Simulation summary

According to PBEsol + SOC, D022 TaGa3 has a maximum phonon energy of 30 meV.
According to PBEsol + SOC, hexagonal Pt2SnSi2 in P63/mmc, No. 194 has a maximum phonon energy of 46 meV.
According to PBEsol + SOC, cubic ordered Hf0.5Zr0.5Al2 in F-43m, No. 216 has a maximum phonon energy of 61 meV.
At the PBEsol on HSE06 bands level, electrons in cubic ordered ZnTe0.125Se0.875 in F-43m, No. 216 shows a maximum phonon energy of 30 meV.
At the PBEsol + SOC level, cubic TaGe in P213, No. 198 shows a maximum phonon energy of 35 meV.
According to r2SCAN, cubic Ho4PdGa12 in Im-3m, No. 229 has a maximum phonon energy of 26 meV.
According to r2SCAN, trigonal HfZr2N3 in P-3m1, No. 164 has a maximum phonon energy of 65 meV.
At the r2SCAN level, hexagonal Zr2NiP2 in P63/mmc, No. 194 shows a maximum phonon energy of 55 meV.
According to r2SCAN, rhombohedral Ta2Nb3Mo2 in R-3m, No. 166 has a maximum phonon energy of 29 meV.
According to r2SCAN, L21 ScCu2In has a maximum phonon energy of 30 meV.
According to r2SCAN, cubic Co7NiSi16 in Fm-3m, No. 225 has a maximum phonon energy of 50 meV.
According to PBEsol, monoclinic NbSe3 in P21/m, No. 11 has a maximum phonon energy of 39 meV.
According to r2SCAN, cubic Ta3Ni2Si in Fd-3m, No. 227 has a maximum phonon energy of 46 meV.
According to r2SCAN, Ni3S2 in R32 has a maximum phonon energy of 46 meV.
At the PBEsol + SOC level, tetragonal Mg2Rh4GaSn in P4/mmm, No. 123 shows a maximum phonon energy of 42 meV.
At the r2SCAN level, Zr3Hg in Pm-3n shows a maximum phonon energy of 31 meV.
At the r2SCAN level, B2 YZn in Pm-3m shows a maximum phonon energy of 22 meV.
According to r2SCAN, orthorhombic ZrTiN in Pmmn, No. 59 has a maximum phonon energy of 78 meV.
At the r2SCAN level, cubic NdTl in Pm-3m, No. 221 shows a maximum phonon energy of 17 meV.
According to r2SCAN, orthorhombic Y6Mg5In in Cmmm, No. 65 has a maximum phonon energy of 29 meV.
At the PBEsol on HSE06 bands + SOC level, holes in orthorhombic ordered Mg0.5Zn0.5O in Pmc21, No. 26 shows a maximum phonon energy of 83 meV.
According to PBEsol + SOC, Y2Ir2Cu in Immm has a maximum phonon energy of 29 meV.
At the r2SCAN level, hexagonal SrAlSi in P-6m2, No. 187 shows a maximum phonon energy of 54 meV.
According to r2SCAN, SmCuPb in P63mc has a maximum phonon energy of 20 meV.
At the r2SCAN level, cubic PdP3 in Im-3, No. 204 shows a maximum phonon energy of 57 meV.
According to PBEsol + SOC, tetragonal LaOsSi3 in I4mm, No. 107 has a maximum phonon energy of 54 meV.
According to r2SCAN, YAg2 in I4/mmm has a maximum phonon energy of 22 meV.
At the r2SCAN level, rhombohedral Zr3Rh4 in R-3, No. 148 shows a maximum phonon energy of 28 meV.
At the r2SCAN level, orthorhombic ScGe3 in Cmcm, No. 63 shows a maximum phonon energy of 33 meV.
According to PBEsol on HSE06 bands + SOC, holes in wurtzite GaP in P63mc, No. 186 has a maximum phonon energy of 48 meV.
According to r2SCAN, Au4Al3 in I4/mmm has a maximum phonon energy of 44 meV.
At the PBEsol level, YRh4Ge2 in Pnma shows a maximum phonon energy of 35 meV.